Q: What does r²SCAN-D4//ωB97X-D3(BJ) give for the gas-phase reaction CoCp(CO) + SiH3NHSiH3 → CoH(N(SiH3)2)Cp(CO) (second reactant: a molecular model of an imide bridge; surface modeled: silicon nitride) (remark: not checked against measurements)?
A: The enthalpy change of the reaction at 298 K is -20.8 kJ/mol.

Task: estimate the PW6B95-D3(BJ)//ωB97X-D3(BJ) result for the gas-phase abstraction Ru(cymene)(chd) + OH → Ru(cyclo[C(C(CH3)2)CHCHC(CH3)CHCH])(chd) + H2O (chd: 1,3-cyclohexadiene, cymene: p-cymene) (remark: the same calculation in ωB97M-V missed its lab check on transition metals' reaction enthalpies).
Answer: enthalpy change of the reaction at 298 K -131.4 kJ/mol